Simulation summary

At the PET-MAD, in a cluster expansion on structures that the potential relaxed and DFT didn't level, chalcopyrite BeSnAs2 (#122) (pair: Be Sn) shows a disordering temperature by a learned potential's cluster expansion of 1680 K, a temperature of full disorder by a learned potential's cluster expansion of 1710 K, a share of antisites at 1000 K by a learned potential's cluster expansion of 0.0 % and an ordering energy by a learned potential's cluster expansion of 88 meV per atom. At the PET-MAD, in a cluster expansion on structures that the potential relaxed and DFT didn't level, Zr6CuBi2 (#189) (pair: Bi Cu) (remark: or higher) shows a disordering temperature by a learned potential's cluster expansion of 4000 K and a temperature of full disorder by a learned potential's cluster expansion of 4000 K.